Simulation summary

formula	symmetry	system	theory	remark	result
oxygen-vacancy–hydrogen complex near the interface of a-Al2O3-capped β-Ga2O3(-201)	-	β-Ga2O3, 3.3 Å from interface 1	DFT-HSE06	one site in one model; the passivant doesn't stay bonded at the defect; not checked against measurements	E_bind of H (isolated-atom reference, positive = stable against loss of the atom), same charge +2 with and without the atom 1.59 eV; binding energy (positive if bound) relative to a free H atom (Fermi level at the VBM of β-Ga2O3) 4.68 eV; binding energy (positive if bound) relative to a free H atom (Fermi level at mid-gap of β-Ga2O3) 2.59 eV
an N dangling bond (backed by two Si) with added H near the interface of Si3N4 on the polar faces of GaN	-	4.6 Å into the amorphous Si3N4 from interface 2, the N face, (000-1), of GaN against Si3N4	HISS	one site in one model; shallow levels aren't counted; a lower structure may be missing; a form with H as a separate proton is probably lower	charge state stable throughout the band gap of GaN 0.00 e
interstitial O near the interface of amorphous HfO2 on monolayer WS2	-	0.1 Å into the monolayer WS2 from interface 1, bonded to 1 S at charge 0, bonded to 1 H + 1 Hf at charge -2	HISS	one site in one model; a metastable level in HSE06; the defect moves or rebonds away from this site; the same calculation in HSE06 missed its lab check	-1/-2 transition energy above the valence-band top of single-layer WS2 0.25 eV
Ga2O3 with an amorphous structure	-	Ga atom (bonded to 5 O; 3.65 Å from the defect) at an O vacancy (charge +2; the missing O was bonded to 3 Ga; nearest metals Ga at 1.4 Å, Ga at 2.0 Å, Ga at 2.3 Å, Ga at 2.7 Å and Ga at 3.3 Å)	LAK on r²SCAN geometries	such values missed their lab check; a learned potential made the glass	C_Q (e²qQ/h) of ⁷¹Ga -15.5 MHz
diffusion of the pair of substitutional Ru and a vacancy on Al sites along the Σ3 (112)[1-10] symmetric tilt grain boundary in L12 Al3Sc	-	-	DFT-PBEsol	not checked against measurements	diffusion barrier along [1-10] 1.27 eV; diffusion barrier along [11-1] 1.59 eV; excess migration barrier over bulk for the easiest direction -0.73 eV; migration barrier in the easiest direction minus the bulk's, plus the segregation energy -1.02 eV
hafnium zirconium oxide HfZrO4	Pc	F_O-H_i associate, at an O site coordinated by 1 Hf and 2 Zr (mean distance 2.11 Å), magnetic moment 1 μB in charge state +1 and 0 μB in charge state 0, metastable configuration in charge state 0	DFT-HSE06	one charge is never the lowest (negative U)	(+1/0) level relative to the valence band maximum 5.17 eV; (+1/0) level's depth below the conduction band minimum 0.45 eV
diffusion of the interstitial B in bulk fluorite NiSi2	-	-	DFT-PBEsol	not checked against measurements; some host atoms leave their sites in the lowest form	energy barrier for migration 0.07 eV
aqueous cleavage of the Sn-O bond of Sn(CH3)2(OH)-OSn(OH)2CH3 (a cluster model of a tin-oxo resist) by water	-	extra explicit H2O: 3, medium: pure water, reaction: hydrolysis	ωB97M-V/C-PCM//B3LYP-D4	this method missed its lab check; the change with temperature is unreliable; rough, as its top isn't a saddle; the metal has fewer neighbors than in many solids, so may react far more easily than its film; the metal may hold too few waters; ωB97M-V's barriers on metals are below measured ones; forms with a further bridge, which can be much lower, were left out	log10 of the per-bond transition state theory rate in s⁻¹ at 80 °C in pure H2O 7.0; log10 of the per-bond transition state theory rate in s⁻¹ at 160 °C in pure H2O 7.0
added nickel atom in amorphous SiOₓ at x = 1.75	-	charge +2, Fermi level at the gap centre, ⟨lowest-energy site⟩ averaged over the simulation cells	HSE06 on r²SCAN geometries	not checked against measurements; the glass is a bond-switching model	solution energy relative to an isolated Ni atom 1.04 eV
H2O(a) → OH(a) + H(a) on the Mo(110) surface with a preadsorbed chlorine density of 8.9 atoms/nm²	-	surface cell area 1.12 nm²	RPBE//rev-vdW-DF2	the barrier may be too high, as the path starts above the reactants' lowest state; the layer rearranges into a higher form than its reference, and a lower one may exist; it binds differently on the clean surface	TS energy shift, covered minus clean surface, gas-referenced 1.48 eV
amorphous 5:1:6 indium-gallium-zinc oxide	-	O atom (neighbours Zn at 1.96 Å (which has 4 O), Zn at 2.13 Å (4 O), In at 2.17 Å (5 O), In at 2.30 Å (4 O); 2.91 Å from the defect) at an O vacancy with one H 2.4 Å away (charge 0; as H on metal; the missing O was bonded to 2 In and 2 Zn; the metals nearest to the vacant site are In at 1.8 Å, In at 2.0 Å, In at 2.5 Å, Zn at 2.5 Å and Zn at 2.8 Å)	DFT-r2SCAN	not checked against measurements; a learned potential made the glass; it may ionize in a larger cell; this form is never the stable one in HSE06	isotropic ¹⁷O hyperfine constant a_iso -59.6 MHz; ¹⁷O HFC tensor principal value of least magnitude -50.1 MHz; ¹⁷O HFC tensor principal value of intermediate magnitude -50.3 MHz; oxygen-17 principal hyperfine parameter A of largest magnitude -78.4 MHz
monoclinic HfO2	P2_1/c	La_Hf-Nb_Hf associate, charge -1, spin 1/2, about C1 symmetry, nucleus: Hf with 7 O at 2.06 to 2.26 Å, 3.42 Å from the atom with the most spin	DFT-HSE06	-	net unpaired spin inside the atomic Voronoi polyhedron 0.004 electrons; N_d↑ − N_d↓ in the atom's PAW sphere 0.004 electrons
interstitial Zn near the a-SiO2/a-InGaZnO4 interface (model 2)	-	z = 0.7 Å into a-SiO2 (z = 0 at interface 1), nearest bonded atoms 4 O at q = +2 and 4 O at q = 0	DFT-HSE06	one site in one model; includes a wider rearrangement of the stack; not converged with the cell's size; this method missed its lab check	U_eff = E(q+1) + E(q−1) − 2E(q) at q = +1 -0.78 eV
the reactant complex of the gas-phase ligand exchange Nb(CH3O)5 + Zn(C2H5)2 → Nb(C2H5)(CH3O)4 + Zn(C2H5)(CH3O)	-	singlet	ωB97X-D3(BJ)	-	entropy change from the isolated reactants at 298 K and 1 bar -191.6 J/(mol K); Hirshfeld charge of the first reactant fragment 0.11 e
reaction Al(CH3)3* → Al(CH3)2* + CH3* on Al/Co-terminated CoAl(110) precovered with 6.6 CH3 per nm²	-	surface cell area 0.91 nm²	optB88-vdW//rev-vdW-DF2	the same calculation in rev-vdW-DF2 missed its lab check on clean surfaces' barriers; the layer rearranges into a higher form than its reference, and a lower one may exist; an adsorbed state may be short-lived; only an estimate, as no saddle converged; DFT didn't follow the whole path	E_a,rev (from separately adsorbed products) 1.66 eV
SiH3N(CH3)2* → SiH2N(CH3)2* + H* step on Si-terminated CoSi2(111) at a N(CH3)2 precoverage of 3.6 nm⁻²	-	surface cell area 1.12 nm²	rev-vdW-DF2	this method missed its lab check on clean surfaces' barriers; it binds differently on the clean surface; the clean surface's value is doubtful	TS energy shift, covered minus clean surface, gas-referenced 0.85 eV